{"compound": "La2Ru3Al", "space_group": "R-3m", "method": "revTPSS", "remark": "the magnetic order is undecided", "net moment [μB/atom]": 0.0}